Simulation summary

Within DFT-PBEsol, randomly distributed substitutional Si on Pt sites in platinum monosilicide (PtSi) in Pnma, no. 62 (3.0 defects per 100 lattice sites, i.e. 6% of the Pt sublattice) (remark: the perfect host distorts too; part may come from the host's own distortion; many defects may have changed form on relaxing) is found to have an rms displacement u$_{rms}$ of atoms from their lattice sites of 0.15 Å and a largest principal strain against the perfect crystal at equal volume (in any cell, uncertain by up to 2 points) of 1.0 %.
Randomly placed Al atoms on Os sites in OsAl in Pm-3m (6.1 per 100 lattice sites, or 12% of the Os sites) was studied in DFT-PBEsol, where its rms displacement u$_{rms}$ of atoms from their lattice sites equals 0.11 Å and its largest principal strain against the perfect crystal at equal volume (in any cell, uncertain by up to 2 points) equals 0.6 %.
Randomly distributed substitutional Al on Ta sites in tantalum(III) nitride (TaN) in Fm$\bar{3}$m, no. 225 (12.0 defects per 100 lattice sites, i.e. 24% of the Ta sublattice) was studied in DFT-PBEsol (remark: the perfect host distorts too; part may come from the host's own distortion), where its rms displacement u$_{rms}$ of atoms from their lattice sites equals 0.16 Å and its largest principal strain against the perfect crystal at equal volume (in any cell, uncertain by up to 2 points) equals 1.1 %.
Within DFT-PBEsol, antisite disorder in NbSi2 in P6222 (long-range order parameter 0.50, where 1 is ordered and 0 random) (remark: the lattice partly rebuilt itself on relaxing; not fully relaxed) is found to have an rms displacement u$_{rms}$ of atoms from their lattice sites of 0.57 Å and a largest principal strain against the perfect crystal at equal volume (in any cell, uncertain by up to 2 points) of 2.9 %.
Within DFT-PBEsol, randomly distributed Hf vacancies in hafnium(III) nitride (HfN) in Fm$\bar{3}$m, no. 225 (12.0 defects per 100 lattice sites, i.e. 24% of the Hf sublattice) is found to have an rms displacement u$_{rms}$ of atoms from their lattice sites of 0.24 Å and a largest principal strain against the perfect crystal at equal volume (in any cell, uncertain by up to 2 points) of 1.2 %.
Within DFT-PBEsol, antisite disorder in NiAl in Pm-3m (long-range order parameter 0.91, where 1 is ordered and 0 random) is found to have an rms displacement u$_{rms}$ of atoms from their lattice sites of 0.09 Å and a largest principal strain against the perfect crystal at equal volume (in any cell, uncertain by up to 2 points) of 0.5 %.
Randomly placed Si vacancies in NiSi in Pnma (6.2 per 100 lattice sites, or 12% of the Si sites) was studied in DFT-PBEsol (remark: many defects may have changed form on relaxing; a cell changed shape, which a film might not allow), where its rms displacement u$_{rms}$ of atoms from their lattice sites equals 0.23 Å and its largest principal strain against the perfect crystal at equal volume (in any cell, uncertain by up to 2 points) equals 9.8 %.
Within DFT-PBEsol, randomly placed interstitial H atoms in CoSi in P213 (6.2 per 100 lattice sites) is found to have an rms displacement u$_{rms}$ of atoms from their lattice sites of 0.04 Å, a largest principal strain against the perfect crystal at equal volume (in any cell, uncertain by up to 2 points) of 0.0 %, a mean coordination number (CN) of an interstitial with Co atoms of 3 and a mean coordination number (CN) of an interstitial with Si atoms of 1.2.
Randomly placed P atoms on W sites in W in Im-3m (12.0 per 100 lattice sites) was studied in DFT-PBEsol, where its rms displacement u$_{rms}$ of atoms from their lattice sites equals 0.13 Å and its largest principal strain against the perfect crystal at equal volume (in any cell, uncertain by up to 2 points) equals 0.8 %.
Randomly distributed Al vacancies in lithium aluminide (LiAl) in Fd$\bar{3}$m, no. 227 (6.2 defects per 100 lattice sites, i.e. 12% of the Al sublattice) was studied in DFT-PBEsol (remark: many defects may have changed form on relaxing), where its rms displacement u$_{rms}$ of atoms from their lattice sites equals 0.36 Å and its largest principal strain against the perfect crystal at equal volume (in any cell, uncertain by up to 2 points) equals 0.7 %.
Randomly distributed substitutional C on Si sites in tungsten silicide (WSi$_2$) in I4/mmm, no. 139 (5.8 defects per 100 lattice sites, i.e. 9% of the Si sublattice) was studied in DFT-PBEsol (remark: many defects may have changed form on relaxing; some light atoms bonded to each other), where its rms displacement u$_{rms}$ of atoms from their lattice sites equals 0.19 Å and its largest principal strain against the perfect crystal at equal volume (in any cell, uncertain by up to 2 points) equals 1.6 %.
Randomly distributed substitutional P on Co sites in cobalt metal (Co) in P6$_3$/mmc, no. 194 (3.1 defects per 100 lattice sites, initialized ferromagnetically) was studied in DFT-PBEsol, where its rms displacement u$_{rms}$ of atoms from their lattice sites equals 0.02 Å and its largest principal strain against the perfect crystal at equal volume (in any cell, uncertain by up to 2 points) equals 0.2 %.
Within DFT-PBEsol, randomly distributed substitutional C on N sites in tantalum heminitride (Ta$_2$N) in P$\bar{3}$m1, no. 164 (12.1 defects per 100 lattice sites, i.e. 36% of the N sublattice) is found to have an rms displacement u$_{rms}$ of atoms from their lattice sites of 0.02 Å and a largest principal strain against the perfect crystal at equal volume (in any cell, uncertain by up to 2 points) of 0.3 %.
Within DFT-PBEsol, atomic site-swapping disorder in AuAl in P2$_1$/m, no. 11 (long-range order parameter S = 0.76, with 1 fully ordered and 0 fully disordered) (remark: the perfect host distorts too; a cell changed shape, which a film might not allow) is found to have an rms displacement u$_{rms}$ of atoms from their lattice sites of 0.34 Å and a largest principal strain against the perfect crystal at equal volume (in any cell, uncertain by up to 2 points) of 6.2 %.
Within DFT-PBEsol, randomly distributed substitutional P on Rh sites in elemental rhodium (Rh) in Fm$\bar{3}$m, no. 225 (5.8 defects per 100 lattice sites) is found to have an rms displacement u$_{rms}$ of atoms from their lattice sites of 0.11 Å and a largest principal strain against the perfect crystal at equal volume (in any cell, uncertain by up to 2 points) of 0.5 %.
Randomly placed Si vacancies in ZrSi2 in Cmcm (5.9 per 100 lattice sites, or 9% of the Si sites) was studied in DFT-PBEsol, where its rms displacement u$_{rms}$ of atoms from their lattice sites equals 0.09 Å and its largest principal strain against the perfect crystal at equal volume (in any cell, uncertain by up to 2 points) equals 0.6 %.